An O atom (bonded to 2 In and 1 Ga; to 2 In, 1 Ga and 1 Zn without the defect; 3.16 Å from the defect) at an O vacancy holding two H (charge +2; as one H on metal and a hydroxyl; the missing O was bonded to 1 In and 3 Zn; nearest metals Zn at 1.9 Å, In at 1.9 Å, Zn at 2.0 Å, Zn at 3.1 Å and Zn at 3.2 Å) in a-InGaZnO₄ at a low density of 4.75 g/cm³ was studied in DFT-r2SCAN (remark: such values missed their lab check; a learned potential made the glass), where its quadrupole coupling C_Q of ¹⁷O equals 4.87 MHz and its field-gradient asymmetry η equals 0.25.